Computed values

LAK run on ordered Sn0.5Si0.5PbO4 in No. 3 finished: electron effective mass = 0.16 electron masses
optB88-vdW run on ordered Hf0.5Zr0.5S2 in No. 12, atomically thin sheet, 2L (remark: doubtful) finished: electron effective mass = 0.51 electron masses